Computed values

| Crystal | Space group | Method | Result |
|---|---|---|---|
| YRhPt2 | P4/mmm | DFT-r2SCAN | cell volume per atom 17 Å^3/atom |
| TlIrSe3 | Cmcm | r²SCAN+rVV10 | formation energy -0.3 eV per atom |